Simulation summary

## Ba₁₆Ru₃O₂₀ [Immm, No. 71], (001) surface, slab: large
learned potential, on a structure that it relaxed and DFT didn't results
H adsorption energy from a machine-learned potential (geometry optimized with that potential, not DFT): -0.25 eV
CO adsorption energy from a machine learning potential (structure relaxed with that potential, not DFT): -0.23 eV
MLIP adsorption energy of H relative to that of CO (MLIP-relaxed structure, no DFT relaxation): -0.02 eV

## K₂PdTl₂ [Cmce, No. 64], (010) surface, slab: large
learned potential, on a structure that it relaxed and DFT didn't results
H adsorption energy from a machine-learned potential (geometry optimized with that potential, not DFT): 0.31 eV
CO adsorption energy from a machine learning potential (structure relaxed with that potential, not DFT): -0.09 eV
MLIP adsorption energy of H relative to that of CO (MLIP-relaxed structure, no DFT relaxation): 0.41 eV